Calculated properties

Ca2Mg2WSb2O12 (C2/m), pair: Ca Mg by PET-MAD scaled to r2SCAN, in a cluster expansion on structures that the potential relaxed and DFT didn't => antisite fraction at 1000 K (MLIP cluster expansion scaled to DFT) 0.0 %, E_ord (MLIP-CE, scaled to DFT) 75 meV/atom